Formula	Space group	Case	Method	Remark	Result
orthorhombic LaScO3	Pnma	(100) surface	band alignment in G0W0 (on r2SCAN's bands)	-	quasiparticle ionisation energy (IE) from G_0W_0 7.33 eV; electron affinity χ at the G_0W_0 level 0.33 eV; G₀W₀ band-edge margin for HER at pH 7 3.69 eV; E(O2/H2O) − E$_{VBM}$ (G0W0, pH 7) 2.07 eV; limiting driving force for water splitting at pH 7 on the most stable surface (G0W0) 2.07 eV
HfCo$_3$ (1 1 1)	Pm-3m	-	DFT (r2SCAN)	on (111), N next to Hf, H to Co and Hf	dissociation barrier of adsorbed NH$_3$ (r2SCAN) 0.71 eV; TS energy for NH$_3$ bond scission calculated with the r2SCAN meta-GGA -0.449 eV
NbFeAl	Amm2	-	DFT (r2SCAN)	-	enthalpy of formation -0.3 eV atom⁻¹
HfTiSb	Pnma	-	DFT (r2SCAN)	-	enthalpy of formation -0.6 eV atom⁻¹
MnNi$_3$Ge$_2$	P6$_3$/mmc	-	DFT (r2SCAN)	-	net spin moment 0.0 Bohr magnetons per atom
NbIBr$_3$	Immm	-	r2SCAN+rVV10	-	density 4.93 g/cm^3; energy relative to competing phases 4 meV per atom; energy of cohesion 3.48 eV atom⁻¹
HgIn$_2$Se$_2$	R-3m	-	hybrid DFT (HSE06)	-	calculated minimum direct band gap 1.04 eV; calculated band-gap energy (incl. SOC) 1.00 eV
InCrO$_3$	R3c	-	DFT (r2SCAN)	-	K$_0$ 196 GPa